{"formula": "aqueous [Fe(C4H4O6)(H2O)4]⁺", "case": "octahedral, sextet, ligand bound by 1 alcohol O and 1 carboxyl O, protonated at alcohol O and carboxyl O; ligand, in any protonation state: L-tartrate", "xc": "B3LYP-D4/C-PCM with 12 explicit outer waters", "mean bond length from Fe to the ligand's alcohol O [Å]": 1.898, "mean Fe–O_carboxyl distance [Å]": 2.026, "average iron–water bond length [Å]": 2.089, "number of hydrogen bonds accepted from the solute by outer-shell water molecules": 8, "hydrogen-bond number NHB (donor: outer waters, acceptor: solute)": 4}
{"formula": "amorphous InGaZnO₄ generated with a cooling rate of 3 K/ps", "case": "Ga atom (bonded to 5 O; 3.39 Å from the defect) at an O vacancy holding one H (charge +1; as H on metal; the missing O was bonded to 3 In; nearest metals In at 1.9 Å, In at 2.2 Å, In at 2.3 Å, Ga at 2.9 Å and Ga at 3.5 Å)", "xc": "r2SCAN", "remark": "not checked against measurements; a learned potential made the glass; without the cell's charged background, about 0.2 eV higher per unit of positive charge; with the core hole its sign may differ", "Ga 1s BE shift (initial state only) vs. mean Ga BE of the defect-free film [eV]": -0.06, "initial-state contribution to the Ga 1s binding energy shift, referenced to the same atom with no defect present [eV]": -0.01}
{"formula": "m-HfO₂", "case": "Hf vacancy (V(Hf)), net spin 1 μB at charge +1 and 0 μB at charge 0", "xc": "HSE06 + one-dimensional multiphonon theory", "remark": "the same atoms are lower as another defect; the host also self-traps holes; from an extrapolated curve; such values missed their lab check badly, and real capture can be far faster", "direct non-radiative multiphonon capture cross-section for holes at 300 K, defect initially in charge state 0 [cm²]": 2.4e-15, "direct non-radiative multiphonon capture cross-section for holes at 150 K, defect initially in charge state 0 [cm²]": 2.9e-15, "direct non-radiative multiphonon capture cross-section for holes at 450 K, defect initially in charge state 0 [cm²]": 2.1e-15, "hole capture coefficient Cp at 300 K by direct multiphonon capture, initial charge state 0 [cm³/s]": 1.6e-08, "activation energy of the hole capture cross section near 300 K for charge state 0 [eV]": -0.01}
{"formula": "Ti(NMe2)4 adsorbed on β-Si3N4(0001) with 6.0 NH2 and 6.0 NH per nm²", "case": "coverage 0.67 per nm², intact", "xc": "r2SCAN+rVV10", "remark": "not checked against measurements", "E_ads (negative for stable adsorption) [eV]": -0.88}
{"formula": "α-cristobalite SiO2(101) with 4.9 NH2 per nm²", "case": "band of the antisymmetric C-H stretch of CH3 bonded to N (the higher in wavenumber of 2 such; 2 modes per cell) at the reacting site after the step N-H* + Hf(NEtMe)4 → N-Hf(NEtMe)3* + HNEtMe, 1.6 nm² cell", "xc": "rev-vdW-DF2", "remark": "one of several forms of this termination; the product may have lower forms", "mean length of the bonds involved in the stretch [Å]": 1.103}
{"formula": "alpha-Al₂O₃", "case": "Ge–vacancy complex (Ge(Al)–V(O)), charge -1, atom: Ge with 5 O at 2.10 to 2.51 Å, part of the defect", "xc": "r2SCAN ΔSCF", "remark": "such values missed their lab check", "Ge 2p BE shift referenced to the germanium-on-aluminum defect with charge +1 [eV]": -3.63, "Ge 2p BE shift due to initial-state effects, relative to the Ge-on-Al defect at q = +1 [eV]": -3.04, "Ge 2p XPS shift due to final-state effects (referenced to germanium substituting for aluminum in the +1 charge state) [eV]": -0.59}
{"formula": "pair of neutral P and Rh atoms in vacuum", "case": "lowest electronic state found, relative to the separate atoms", "xc": "scalar-relativistic ωB97M-V", "remark": "not checked against measurements", "interaction energy at a separation of 0.5 Å [eV]": 1246.5, "interaction energy at a separation of 0.6 Å [eV]": 712.4, "interaction energy at a separation of 0.7 Å [eV]": 432.5, "interaction energy at a separation of 0.8 Å [eV]": 268.9, "interaction energy at a separation of 0.9 Å [eV]": 163.8, "interaction energy at a separation of 1 Å [eV]": 97.98}
{"formula": "Ir", "sg": "Fm-3m", "case": "Cl migration by the interstitial mechanism", "xc": "PBEsol on rescaled r2SCAN geometries", "remark": "not checked against measurements; the small cell strains the interstitial, raising its energy; the small cell strains the saddle, raising its energy", "classical energy barrier to three-dimensional migration (no ZPE) [eV]": 1.99, "migration energy Em for three-dimensional diffusion including r2SCAN ZPE [eV]": 1.96}
{"formula": "the reaction CHCCCH* → CHCCC* + H* on Ru(10-15)", "xc": "rev-vdW-DF2", "TS C···H distance (bond cleavage) [Å]": 1.56, "magnitude of the imaginary frequency at the transition state in the rigid-slab approximation [cm^-1]": 833, "net adsorbate charge at the transition state from Bader analysis [e]": -1.06, "zero-point vibrational energy correction to the forward reaction barrier [eV]": -0.15}
{"formula": "Si", "sg": "Fd-3m", "case": "gallium replacing silicon at the Shockley partial of 30° character, Burgers vector 1/6⟨112⟩, line along ⟨110⟩, glide plane (111), core structure: glide set, with its core atoms paired along the line, one defect per 15.4 Å of line", "xc": "r2SCAN", "distance between gallium and its closest atom in the bulk, charge -1 [Å]": 2.38, "Löwdin charge of Ga in the bulk, charge state -1 [e]": -0.26}
{"formula": "amorphous InGaZnO_x (In/Ga/Zn molar ratio 1/3/6)", "case": "O atom (neighbours Ga at 1.84 Å (which has 3 O), Ga at 1.87 Å (4 O), Zn at 1.97 Å (5 O); 2.88 Å from the defect) at an O vacancy holding two H (charge 0; as two H on metals; the missing O was bonded to 1 In, 1 Ga and 1 Zn; nearest metals Ga at 2.2 Å, Zn at 2.2 Å, In at 2.3 Å, Zn at 3.3 Å and Zn at 3.5 Å)", "xc": "HSE06 ΔSCF on r2SCAN geometries", "remark": "not checked against measurements; a learned potential made the glass", "O 1s BE shift vs. mean O BE of the defect-free film [eV]": 0.27}
{"formula": "TaSi2", "sg": "P6222", "case": "Cu on Si's site", "xc": "RPBE", "remark": "not checked against measurements", "E_f − E_f,min for Cu sites, Ta-rich limit bounded by zero native defect formation energy [eV]": 0.00, "E_f − E_f,min for Cu sites, Si-rich limit bounded by zero native defect formation energy [eV]": 1.48, "E_f − E_f,min for Cu sites at mid-range chemical potentials [eV]": 0.00}
{"formula": "cyclo[CCCH₂CHCHCHCHCH₂](ads) on IrAl(110), Al/Ir-terminated", "xc": "RPBE//rev-vdW-DF2", "remark": "the same calculation in rev-vdW-DF2 missed its lab check", "formation energy relative to CH₄(g) and H₂(g) [eV]": 10.19}
{"formula": "gas-phase ion-pair formation e⁻ + InMePh → InMe⁺ + Ph⁻ + e⁻", "xc": "ωB97M-V//ωB97X-D3(BJ)", "remark": "not checked against measurements", "thermochemical threshold at 0 K [eV]": 7.84}
{"formula": "N₂ adsorbed on the N/Ti termination of TiN(100)", "xc": "optB88-vdW//rev-vdW-DF2", "remark": "the same calculation in rev-vdW-DF2 missed its lab check on binding energies", "Gibbs adsorption energy within the harmonic approximation at 200 °C and 10 Pa [eV]": 0.54, "Gibbs adsorption energy within the harmonic approximation at 300 °C and 10 Pa [eV]": 0.75, "Gibbs adsorption energy within the harmonic approximation at 400 °C and 10 Pa [eV]": 0.96}
{"formula": "the gas-phase dissociative electron attachment e⁻ + HfBr2 → HfBr + Br⁻", "xc": "ωB97M-V//ωB97X-D3(BJ)", "remark": "not checked against measurements; spin-contaminated", "thermochemical threshold at 0 K [eV]": 1.30}
{"formula": "aqueous conversion of [FeF4(H2O)2]⁻ (octahedral, sextet) to [FeF4]⁻ (tetrahedral, sextet)", "case": "balanced by liquid water", "xc": "LC-ωPBE-D3(BJ)/SMD//B3LYP-D4 with no outer waters", "remark": "not checked against measurements", "ΔG⦵ at 25 °C [kJ mol⁻¹]": -17.3}
{"formula": "interstitial H near the a-HfO₂/a-InGaZn₄O₇ interface", "case": "1.8 Å into the amorphous HfO2 from interface 1, bonded to 1 O at charge +1, bonded to 1 Ga + 1 Zn at charge -1, Fermi level at the VBM of amorphous InGaZn4O7, against H2 molecules", "xc": "HISS", "remark": "one site in one model; not checked against measurements", "E_form(q = +1) [eV]": -3.55}
{"formula": "the gas-phase dissociation SnClI → SnI + Cl", "xc": "PBE0-D3(BJ)//ωB97X-D3(BJ)", "remark": "not checked against measurements", "bond dissociation energy D_0 [eV]": 3.81}
{"formula": "single Co adatom on Mo(110) with Ni in a quarter of its top layer", "xc": "transition-state theory on r2SCAN+rVV10", "remark": "not checked against measurements; the added element's arrangement is assumed; the prefactor is assumed, and may be tenfold off", "exchange frequency per pathway with a surface atom at 25 °C [s⁻¹]": 3e-05, "exchange frequency per pathway with a surface atom at 100 °C [s⁻¹]": 0.087, "exchange frequency per pathway with a surface atom at 250 °C [s⁻¹]": 770, "exchange frequency per pathway with a surface atom at 400 °C [s⁻¹]": 120000}
{"formula": "clean Pt(111)", "case": "surface Pt atom (bonded to 9 Pt, and to Cl of the adsorbate; level with the adsorbate-free surface's top heavy atom; one of 6 alike) beside the adsorbed product of the step MoO2Cl* → MoO2* + Cl* (earlier: MoO2Cl2 dissociates at its bond to Cl), coverage 0.94 per nm²", "xc": "RPBE ΔSCF on r2SCAN+rVV10 geometries", "remark": "its lab check passed, but had no case like this; the program warned about the relaxation's electronic state; the product may have lower forms", "Pt 4f7/2 core-electron binding energy (CEBE) from EF on a scale anchored to one measured line [eV]": 70.98, "binding energy offset of the platinum 4f7/2 photoemission peak from the substrate's own peak [eV]": -0.08}
{"formula": "the gas-phase reaction InI3 + H2S → InI2(SH) + HI", "xc": "ωB97M(2)//PBE0-D3(BJ)", "remark": "not checked against measurements; the saddle lies below the separated products; the barrier from the reactants' complex may be much higher", "enthalpy of activation at 298 K (one step, relative to separated reactants) [kJ mol⁻¹]": 38.0}
{"formula": "polar orthorhombic (Pca21) HfO2 with Nd on 6.25% of the cation sites and compensating vacancies on 1.56% of the O sites", "case": "(111) film at -2% biaxial strain, one quasi-random Hf30Nd2O63 cell, single domain, axis 1 the long one and 3 along the polarization as counted from fluorite", "xc": "r2SCAN+rVV10", "clamped-ion term e33^(0) [C/m2]": 0.59, "internal-relaxation part of the piezoelectric stress coefficient e33 [C/m2]": -2.17, "C33 at fixed internal atomic coordinates [GPa]": 467}
{"formula": "zinc-blende GeSi", "case": "In at the Ge position (In(Ge)), ordered model, charge -1", "xc": "HSE06", "In-Si bond length (4 nearest Si atoms) [Å]": 2.51, "radial force constant kr between In and each of its 4 nearest Si neighbours [eV/Å²]": 7.8}